Within DFT-r2SCAN, an O atom (bonded to 3 In; 3.24 Å from the defect) at an O vacancy (charge +2; the missing O was bonded to 3 In and 1 Ga; nearest metals In at 2.2 Å, In at 2.3 Å, In at 2.4 Å, Ga at 2.4 Å and In at 3.1 Å) in amorphous In-Ga-Zn oxide (In:Ga:Zn = 4:1:1) (remark: not checked against measurements; a learned potential made the glass; without the cell's charged background, about 0.2 eV higher per unit of positive charge; with the core hole its sign may differ) is found to have an initial-state O 1s binding-energy shift (relative to its element's mean in the defect-free film) of -0.17 eV and an initial-state O 1s binding-energy shift (relative to the same atom without the defect) of 0.30 eV.